Computed values

## MgCr2S4 (magnesium thiochromite) (space group P-3m1, #164)
DFT-HSE06 results
computed band gap: 1.5 eV

## gamma-In2S3 (space group P-3m1)
r²SCAN+rVV10 results
mean Bader charge (In): 1.41 e
mean Bader charge (S): -0.94 e

## F6RaRe (space group R-3m, #166)
DFT-r2SCAN results
computed least direct gap: 4.43 eV
computed band gap with spin-orbit coupling: 2.28 eV

## MgSe8Zr4 (space group C2/m, #12)
DFT-r2SCAN results
mean Bader charge (Mg): 1.68 e
mean Bader charge (Zr): 1.92 e
mean Bader charge (Se): -1.17 e

## La8NiCu2 (space group C2/m)
DFT-r2SCAN results
quadrupole coupling size (Cu): 12.8 MHz
highest NQR line (Cu): 6.54 MHz

## Li2NiPdH6 (space group Fm-3m)
DFT-HSE06 results
computed band gap: 0.0 eV

## Au6CaSc5 (space group Immm, #71)
DFT-r2SCAN results
energy of formation: -0.8 eV per atom

## Fr2In3 (space group I4/mmm, #139)
DFT-r2SCAN results
interband ε2 (3 eV): 10
interband ε2 (5 eV): 2.8

## Ca6Ga2N (space group Fm-3m, #225)
DFT-r2SCAN results
density: 2.75 g/cm³

## Au2CaGa2Mg2 (space group R-3m, #166)
DFT-r2SCAN results
mean Bader charge (Ca): 1.43 e
mean Bader charge (Mg): 1.55 e
mean Bader charge (Au): -2.12 e
mean Bader charge (Ga): -0.14 e

## AsPRh (space group P21/c, #14)
DFT-r2SCAN results
bulk over shear modulus: 1.57
longitudinal sound speed: 6.48 km/s
transverse sound speed: 3.81 km/s
mean sound speed: 4.22 km/s
Debye temperature: 496 K
minimum lattice thermal conductivity: 1.2 W/(m K)

## CsH4K2Rb (space group I4/mmm, #139)
r²SCAN+rVV10 results
distance to the next valence band: 0.07 eV

## Au4CuMg (space group C2/m, #12)
DFT-r2SCAN results
elastic constant (C11): 167 GPa
elastic constant (C12): 130 GPa
elastic constant (C13): 108 GPa
elastic constant (C22): 139 GPa
elastic constant (C23): 123 GPa
elastic constant (C33): 142 GPa

## CuTa2O6 (space group C2/m)
r²SCAN+U results
electrons per atom (filled shells, Cu 3d): 9.1
band centre from the valence band top (filled shells, Cu 3d): -3.05 eV
electrons per atom (filled shells, Ta 5d): 2.4
band centre from the valence band top (filled shells, Ta 5d): -3.62 eV
electrons per atom (filled shells, O 2p): 4.9
band centre from the valence band top (filled shells, O 2p): -2.47 eV

## Co2Sc (space group P63/mmc, #194)
DFT-r2SCAN results
nearest neighbours (Co–Co): 2.41 Å
nearest neighbours (Sc–Co): 2.85 Å

## InGa3As4 (space group P-43m)
r²SCAN+rVV10 results
field gradient's asymmetry (As): 0.00
quadrupole coupling size (As): 23.8 MHz
highest NQR line (As): 11.9 MHz

## Mn4FeCo10Si5 (space group R-3m)
DFT-r2SCAN results
states at the Fermi level: 0.24 per eV per atom

## B6ScTa2 (space group P6/mmm, #191)
DFT-r2SCAN results
volume: 9 Å³ per atom

## A15 SbV3 (space group Pm-3n, #223)
DFT-r2SCAN results
permittivity at 633 nm (ε1): -4.3
permittivity at 633 nm (ε2): 34

## C17H12N2O4 (space group P-1, #2)
r²SCAN+rVV10 results
electron density of states mass: 11 m_e
effective density of conduction states at 300 K: 9e+20 per cm³
distance to the next conduction band: 0.02 eV
hole mass: 16 m_e
hole density of states mass: 8.4 m_e
effective density of valence states at 300 K: 6.1e+20 per cm³

## FeGaOsTa (space group F-43m, #216)
DFT-r2SCAN results
nearest neighbours (Fe–Ga): 2.63 Å
nearest neighbours (Ta–Os): 2.63 Å

## CuZn5 (space group Cm, #8)
DFT-r2SCAN results
states at the Fermi level: 0.18 per eV per atom

## H6LiN3Sn (space group P21/c, #14)
r²SCAN+rVV10 results
electron mass within layers: 0.75 m_e
electron density of states mass: 1.3 m_e
effective density of conduction states at 300 K: 3.7e+19 per cm³
distance to the next conduction band: 0.47 eV
hole mass: 3.1 m_e
hole mass within layers: 4.2 m_e

## GaNi8Zr3 (space group R3m, #160)
DFT-r2SCAN results
computed band gap: 0.0 eV